Rb2CoCrSe4 (Fddd, #70); r2SCAN+rVV10; ΔH_f: -0.9 eV/atom
LiBiSnCl6 (P-31c, #163); r2SCAN+rVV10; ΔH_f: -1.4 eV/atom
Sc3FeB7 (Cmcm); r2SCAN; ΔH_f: -0.8 eV/atom
Y3AgIn3Ge2 (P-62m); r2SCAN; ΔH_f: -0.6 eV/atom
K2PdBr4Cl2 (C2/m, #12); r2SCAN+rVV10; ΔH_f: -1.2 eV/atom
Rb4BaPu3O12 (R-3, #148); r2SCAN+U; ΔH_f: -2.6 eV/atom
Hf6P2S (C2/m, #12); r2SCAN; ΔH_f: -1.1 eV/atom
AuGeS (Amm2, #38); r2SCAN; ΔH_f: -0.1 eV/atom
TmLuCu2O2Se2 (P4mm); r2SCAN; ΔH_f: -2.2 eV/atom
CaP3O9 (C222_1, #20); r2SCAN; ΔH_f: -2.4 eV/atom
BaAs2Te2Se6 (P-1); r2SCAN+rVV10; ΔH_f: -0.4 eV/atom
RbLiV2O6 (C2/c, #15); r2SCAN; ΔH_f: -2.5 eV/atom